DFT results

Compound; Theory; Remark; ε_d (surface-layer Cu, E_F = 0) [eV]
Cu(100) with Ge in a quarter of its top layer; r2SCAN+rVV10; the added element's arrangement is assumed; -2.76